DFT (LDA) predicts that a neutral N vacancy (site 4 of 7) in Ga4Al4N7P (Cm) (32-atom cell, from the pure elements) (remark: doubtful: it includes the strain energy of another functional's geometry) has a formation energy E_f of 4.09 eV.
hybrid DFT (HSE06) predicts that a neutral molybdenum-on-tungsten antisite defect (Mo_W) (site 1 of 2) in NbW₄MoC₆ (P-6m2) (48 atoms per supercell, pure elements as reference) (remark: doubtful: it includes the strain energy of another functional's geometry) has a formation energy E_f of 0.07 eV.
PET-MAD-S 1.6 (machine-learned potential) gives a neutral In vacancy (next to 6 Ag and 2 In) in Sr3Ag8In3 (C2/m) (28-atom cell, from the pure elements) a formation energy E_f of 1.14 eV.
DFT (r2SCAN) gives the neutral aluminum vacancy (V_Al) in Hf₂RuAl₃ (R-3m) (24 atoms per supercell, pure elements as reference) a formation energy E_f of 2.97 eV.
DFT-PBEsol gives a neutral arsenic-on-antimony antisite defect (As_Sb) in Ga₆AlAs₅Sb₂ (I-4m2) (28 atoms per supercell, pure elements as reference) a formation energy E_f of -0.61 eV.
r2SCAN+rVV10 gives a neutral palladium-on-silicon antisite defect (Pd_Si) (site 3 of 4) in Hf₂PdNiSi₄ (Pm) (32 atoms per supercell, pure elements as reference) a formation energy E_f of 0.32 eV.
hybrid DFT (HSE06) predicts that a neutral chlorine interstitial (Clᵢ) in Cs₂IrOCl₅ (Cmcm) (36 atoms per supercell, pure elements as reference) (remark: doubtful: it includes the strain energy of another functional's geometry) has a formation energy E_f of 0.60 eV.
DFT (r2SCAN) predicts that neutral interstitial carbon (Cᵢ) in La₃Ag₅Zn₆ (C2/m) (28 atoms per supercell, pure elements as reference) has a formation energy E_f of 1.84 eV.
vdW-DF gives the neutral scandium vacancy (V_Sc) in Sr₃Sc₂Cu₂O₅Se₂ (I4/mmm) (28 atoms per supercell, pure elements as reference) (remark: doubtful: it includes the strain energy of another functional's geometry) a formation energy E_f of 11.78 eV.
hybrid DFT (HSE06) gives the neutral sulfur vacancy (V_S) in a sheet of InGa₃Se₃S (48 atoms per supercell, pure elements as reference) a formation energy E_f of 3.39 eV.
DFT (r2SCAN) predicts that a neutral phosphorus interstitial (Pᵢ) in Y₆As₂PTe₃ (P-1) (36 atoms per supercell, pure elements as reference) has a formation energy E_f of 1.59 eV.
DFT (r2SCAN) predicts that the neutral tellurium vacancy (V_Te) (next to 3 Hf) in a sheet of Hf₂PtSe₄Te₂ (27 atoms per supercell, pure elements as reference) (remark: doubtful) has a formation energy E_f of 1.99 eV.
optB86b-vdW gives a neutral potassium-on-indium antisite defect (K_In) (site 2 of 2) in CsKIn₂I₄ (P2/m) (32 atoms per supercell, pure elements as reference) (remark: doubtful: it includes the strain energy of another functional's geometry) a formation energy E_f of -2.23 eV.
TM gives a neutral sulfur-on-selenium antisite defect (S_Se) (site 2 of 5) in In₃Ga₅Se₅S₃ (P3m1) (64 atoms per supercell, pure elements as reference) (remark: doubtful: it includes the strain energy of another functional's geometry) a formation energy E_f of -0.12 eV.
PET-OMat-S (machine-learned potential) gives a neutral iron-on-platinum antisite defect (Fe_Pt) in Fe₃Pt₂Ni₃ (Pmmm) (32 atoms per supercell, pure elements as reference) a formation energy E_f of 0.80 eV.
MACE-MPA-0+D3(BJ) (machine-learned potential) predicts that a neutral silver-on-copper antisite defect (Ag_Cu) in Sr₂AgCuAs₂ (P-6m2) (24 atoms per supercell, pure elements as reference) has a formation energy E_f of -0.17 eV.